* Pr2O3 (C2/m), temperature: 1600: PET-OMat corrected by r2SCAN difference between the highest and lowest linear thermal expansion coefficients along the crystallographic axes over 300–1600 K, from molecular dynamics with a DFT-corrected machine-learning potential 3.9 ppm/°C